Simulation summary

Within optB88-vdW, rhombohedral LiInSe$_2$(10$\bar{1}$0) in #166 (11.2 Å film) (remark: doubtful: it includes the strain energy of another functional's geometry) is found to have a surface energy γ of 0.86 J m-2.
Within SG4, the point defect Au$_{Pt}$ in L11 PtCu in #166 (1 in 16) (remark: doubtful) is found to have a substitutional energy of 0.39 eV.
Within DFT-r2SCAN, Co2Ni2PdSi10 in Imm2 is found to have a formation energy of -0.36 eV per atom.
A (100) film of ZrCoPt2 (about 8 Å thick ({110} on the underlying tetragonal axes), with Fe for the outermost Co) was studied in DFT-PBEsol, where its ⟨d$_{NN}$⟩ equals 2.665 angstrom, its thickness excluding van der Waals radii equals 6.092 angstrom and its first-neighbor distance from a substitutional site to the film's host atoms equals 2.694 angstrom.
tetragonal MgYAu$_2$(110) in #123 (9.6 Å film) was studied in DFT-HSE06, where its computed E$_{gap}$ equals 0.00 eV.
Within DFT-HSE06, a (010)-oriented film of CdGeN$_2$ (about 14 Å thick (on the ordered crystal's own axes), with Mg for the outermost Cd) is found to have an ionisation energy of 6.25 eV.
Within SevenNet-0 (machine-learned potential), orthorhombic Zr$_3$MoZn$_2$ in #65 is found to have an isotropic shear modulus μ (Hill approximation) of 15.90 GPa, a VRH Young's modulus of 45.44 GPa, a Γ-point frequency of the computational cell's topmost phonon branch of 162.0 1/cm, a ν (Hill average) of 0.429, a polycrystalline longitudinal elastic wave velocity v$_l$ of 4.163 km s⁻¹ and an aggregate shear-wave velocity V$_S$ of 1.467 km s⁻¹.
Within DFT-PBEsol, trigonal NiAl in #156 is found to have a DOS near E$_F$ (about ±0.4 eV) of 0.665 states/eV per atom.